DFT results

crystal	method	remark	result
hexagonal Na3Sb(0001)/hexagonal MoTe2(0001) interface	r2SCAN+rVV10	-	interface separation energy 0.318 J/m2; shortest nearest-neighbor distance across the interface 3.17 angstrom; dipole potential step across the interface -1.16 eV
cubic Mo3Ge(100)/orthorhombic RuSb2(101) interface	r2SCAN+rVV10	this method failed a lab check: work of separation	interface separation energy 3.40 J/m2